First-principles data

According to r2SCAN meta-GGA, CuAu6Zn5 in Cmmm, No. 65 has a mean atoms-in-molecules (AIM) basin volume for Cu of 11.3 Å³, a mean atoms-in-molecules (AIM) basin volume for Au of 19.6 Å³ and a mean atoms-in-molecules (AIM) basin volume for Zn of 11.2 Å³. At the r2SCAN+U level, LuFe2O4 in C2/m, No. 12 shows a bulk/shear modulus ratio of 2.66, a longitudinal wave velocity of 6.10 km s⁻¹, a transverse speed of sound of 3.05 km s⁻¹, an average acoustic velocity of 3.43 km s⁻¹, a Debye temp. of 442 K and a theoretical minimum κL of 1.3 W/(m·K). At the r2SCAN meta-GGA level, Ca2AgZn2P3 in P6_3/mmc, No. 194 shows an absorption cross section per unit volume of a small sphere in water from 400 to 700 nm of 4.1 μm²/μm³ and an absorption cross section per unit volume of a small sphere in water from 700 to 1350 nm of 0.43 μm²/μm³. At the r2SCAN meta-GGA level, Sc6BBi2 in Fm-3m shows a nearest-neighbour Sc–B distance of 2.33 Å and a nearest-neighbour Sc–Bi distance of 3.27 Å. At the r2SCAN meta-GGA level, CaAu2Ga5 in Immm shows an unscreened intraband plasma energy of 5.40 eV, a smallest eigenvalue of the unscreened plasma frequency tensor of 4.96 eV, a lowest plasmon energy ħω_pl of 13.73 eV, a plasmonic quality factor −ε1/ε2 at 633 nm of 0.40, a total solar absorptance of an opaque surface of 31 % and a visible light transmittance of a 10 nm film of 15 %. At the r2SCAN+rVV10 level, Cs5S3 in I4/m, No. 87 shows an n-type DOS effective mass of 5.1 m_e, an effective density of states in the conduction band at 300 K of 2.9e+20 per cm³, an energy distance from the lowest conduction band to the next of 1.66 eV, an effective mass of a hole (m*h) of 3.0 m_e, a hole DOS mass mdh of 7.3 m_e and a hole effective density of states (Nv) at 300 K of 5e+20 per cm³. According to r2SCAN+rVV10, La2GeSe in Pmmn, No. 59 has an occupation n_5d per La atom of 2.0, an occupation n_4f per La atom of 0.1, a band center ε_4f − EF of occupied La states of -1.41 eV, an occupation n_4s per Ge atom of 1.4, a band center ε_4s − EF of occupied Ge states of -7.11 eV and an occupation n_4p per Ge atom of 3.1. According to r2SCAN+rVV10, La4SbTeSe2 in Imma has a N_5d(EF) of La in states/(eV·La atom) of 0.71, a N_4f(EF) of La in states/(eV·La atom) of 0.16, a N_5s(EF) of Sb in states/(eV·Sb atom) of 0.002, a N_5p(EF) of Sb in states/(eV·Sb atom) of 0.11, a N_5s(EF) of Te in states/(eV·Te atom) of 0.002 and a N_5p(EF) of Te in states/(eV·Te atom) of 0.075. According to r2SCAN meta-GGA, NaTiIO6 in P-31c, No. 163 has a conduction-band effective mass of 1.10 m_e. According to r2SCAN meta-GGA, Ca2Mg3Zn in R-3m has an occupation n_3d per Zn atom of 10 and a band center ε_3d − EF of occupied Zn states of -7.15 eV. At the r2SCAN meta-GGA level, scheelite-type lutetium orthovanadate in I4_1/a, No. 88 shows an elastic tensor component C11 of 282 GPa, an elastic tensor component C12 of 135 GPa, an elastic tensor component C13 of 108 GPa, an elastic tensor component C33 of 236 GPa, an elastic tensor component C44 of 61.9 GPa and an elastic tensor component C66 of 74.8 GPa. According to r2SCAN meta-GGA, Mn2Pd3Pt4 in C2/m, No. 12 has a modulus of the Mn atomic spin moment with SO coupling of 4.08 Bohr magnetons. According to r2SCAN meta-GGA, BaLaAu2 in P4/mmm, No. 123 has a mean atoms-in-molecules (AIM) basin volume for Ba of 28.4 Å³, a mean atoms-in-molecules (AIM) basin volume for La of 22.2 Å³ and a mean atoms-in-molecules (AIM) basin volume for Au of 33.5 Å³. According to r2SCAN meta-GGA, iron palladium in Pmma, No. 51 has an intensity reflection coefficient at 450 nm of 54 %, an intensity reflection coefficient at 550 nm of 58 %, an intensity reflection coefficient at 633 nm of 60 % and an intensity reflection coefficient at 650 nm of 60 %. According to r2SCAN meta-GGA, Ti4Mn3Pt in Pmmm has a ħω_p of 3.89 eV, a root mean square (RMS) electron velocity on the Fermi surface of 4.25 ×10⁵ m/s, a ρλ of 15.3 ×10⁻¹⁶ Ω m², a lowest plasma frequency ωp of 3.35 eV, a largest principal plasma frequency of 4.51 eV and a ρ0λ along the best axis of 11.1 ×10⁻¹⁶ Ω m². At the r2SCAN meta-GGA level, Fe6SiB2 in Immm shows a mean atoms-in-molecules (AIM) charge on Fe of 0.27 e, a mean atoms-in-molecules (AIM) charge on Si of -0.20 e and a mean atoms-in-molecules (AIM) charge on B of -0.71 e. According to r2SCAN+U+rVV10, HgCrBr3 in R-3, No. 148 has an n-type DOS effective mass of 6.3 m_e, an effective density of states in the conduction band at 300 K of 4e+20 per cm³, a spacing of the two lowest conduction bands in the spin channel of the CBM of 0.00 eV, an opposite-spin CB edge relative to the overall CB minimum of 1.24 eV, an effective mass of a hole (m*h) of 0.64 m_e and a hole DOS mass mdh of 0.78 m_e. At the r2SCAN+U+rVV10 level, RbMnAsCl6 in P312 shows a splitting between the top valence band and the next same-spin band of 0.02 eV. According to r2SCAN meta-GGA, NbV2Pd6 in C2/m, No. 12 has a V/N of 15 A^3/atom. At the r2SCAN meta-GGA level, Y4RuRh in C2/c shows an intensity reflection coefficient at 450 nm of 51 %, an intensity reflection coefficient at 550 nm of 48 %, an intensity reflection coefficient at 633 nm of 47 % and an intensity reflection coefficient at 650 nm of 47 %. At the r2SCAN meta-GGA level, Na2Pt3In in R-3m, No. 166 shows an enthalpy of formation of -0.5 eV atom⁻¹. At the r2SCAN meta-GGA level, TaCu2 in P6/mmm, No. 191 shows a nearest-neighbour Cu–Cu distance of 2.45 Å and a nearest-neighbour Ta–Ta distance of 2.60 Å. According to r2SCAN meta-GGA, Mg2AgIn2 in Amm2, No. 38 has a V/N of 22 A^3/atom. At the r2SCAN+rVV10 level, Pb2InBr5 in P21/c shows an elastic tensor component C44 of 12.4 GPa, an elastic tensor component C55 of 12.1 GPa, an elastic tensor component C66 of 15.1 GPa, an elastic tensor component C15 of 0.0 GPa, an elastic tensor component C25 of 0.0 GPa and an elastic tensor component C35 of -0.1 GPa.